At the DFT-r2SCAN level, cubic AlCo$_2$Si (space group Fm$\bar{3}$m, no. 225) shows a formation energy from the elements of -0.52 eV per atom. According to DFT-r2SCAN, YCu12 (space group I4/mmm) has a formation energy from the elements of -0.07 eV per atom. According to DFT-r2SCAN, tetragonal PdRhMg$_4$ (space group P4/mmm, no. 123) has a formation energy from the elements of -0.47 eV per atom. According to DFT-r2SCAN, tetragonal AlZnAu$_2$ (space group P4mm, no. 99) has a formation energy from the elements of -0.31 eV per atom. According to r2SCAN+rVV10, triclinic C$_{19}$H$_{13}$BrO (space group P$\bar{1}$, no. 2) has a formation energy from the elements of -0.02 eV per atom. According to DFT-r2SCAN, orthorhombic Al$_2$ZnSc (space group Cmcm, no. 63) has a formation energy from the elements of -0.40 eV per atom. According to DFT-r2SCAN, rhombohedral Co$_6$Nb$_5$Ta$_2$ (space group R$\bar{3}$m, no. 166) has a formation energy from the elements of -0.10 eV per atom. According to DFT-r2SCAN, rhombohedral Ir$_9$Y$_2$La (space group R$\bar{3}$m, no. 166) has a formation energy from the elements of -0.64 eV per atom. At the DFT-r2SCAN level, orthorhombic FeCr$_{14}$V (space group Cmmm, no. 65) shows a formation energy from the elements of 0.04 eV per atom. According to DFT-r2SCAN, cubic SnAg$_4$Sr (space group F$\bar{4}$3m, no. 216) has a formation energy from the elements of -0.23 eV per atom. According to DFT-r2SCAN, Ra2MgPtO6 (space group Fm-3m) has a formation energy from the elements of -2.01 eV per atom. According to DFT-r2SCAN, BiAm3O3 (space group C2/m) has a formation energy from the elements of -2.59 eV per atom. At the DFT-r2SCAN level, monoclinic HfAg$_2$F$_7$ (space group C2/c, no. 15) shows a formation energy from the elements of -2.67 eV per atom. At the r2SCAN+U+rVV10 level, monoclinic TiUI$_6$ (space group C2/m, no. 12) shows a formation energy from the elements of -1.06 eV per atom. According to DFT-r2SCAN, tetragonal Ir$_2$Zr$_2$Ca (space group I4/mmm, no. 139) has a formation energy from the elements of -0.78 eV per atom. According to DFT-r2SCAN, tetragonal Mn$_3$Cr$_2$Ti (space group P4/mmm, no. 123) has a formation energy from the elements of -0.05 eV per atom. At the r2SCAN+U level, triclinic VRb$_2$Cs$_3$F$_9$ (space group P$\bar{1}$, no. 2) shows a formation energy from the elements of -3.03 eV per atom. According to DFT-r2SCAN, triclinic silver yttrium molybdate (space group P$\bar{1}$, no. 2) has a formation energy from the elements of -2.29 eV per atom. At the r2SCAN+U level, cubic PuFr$_2$I$_6$ (space group Fm$\bar{3}$m, no. 225) shows a formation energy from the elements of -1.46 eV per atom. Experiment gives RbClO4 (Pnma) a formation enthalpy of -103.87 kcal/mol (298 K). At the DFT-r2SCAN level, cubic rubidium perchlorate (space group F$\bar{4}$3m, no. 216) shows a formation energy from the elements of -0.71 eV per atom. According to r2SCAN+rVV10, triclinic C$_8$H$_{18}$I$_4$Si$_2$ (space group P$\bar{1}$, no. 2) has a formation energy from the elements of -0.22 eV per atom. According to r2SCAN+rVV10, orthorhombic Bi$_6$In$_2$Ba$_5$ (space group Pbam, no. 55) has a formation energy from the elements of -0.93 eV per atom. At the DFT-r2SCAN level, NiRu2B2 (space group P4/mbm) shows a formation energy from the elements of -0.22 eV per atom. At the r2SCAN+U level, monoclinic barium cobaltite (space group C2, no. 5) shows a formation energy from the elements of -1.91 eV per atom.